* Ag3BrCl2 (P-3m1): r²SCAN optical dielectric constant 4.78, lowest optical phonon frequency 39 cm^-1, highest Γ-point phonon frequency including LO–TO splitting 187 cm^-1, vibrational frequency of silver moving in phase with its own copies 72 cm^-1
* α-beryllium oxide: r²SCAN crystal density 3.03 g/cc, energy relative to competing phases -2964 meV per atom, E_coh per atom 6.30 eV/atom; vs measured: density = 3.03 g/cm³ (293 K), cohesive energy = 1183.1 kJ/mol, or 6.131 eV per atom (298.15 K, enthalpy of atomisation at 298 K)
* 3R-Nb2CS2: r²SCAN+rVV10 width of the photon-energy interval showing hyperbolic behaviour 0.00 eV, C*ab 6, L* colour parameter 70, color coordinate a* 2, b* value 6, minimum principal-axis plasma energy ħω_p,min 1.97 eV
* MnSrBr6 (R-3, no. 148): r²SCAN+U+rVV10 crystal density 4.32 g/cc, energy relative to competing phases 162 meV per atom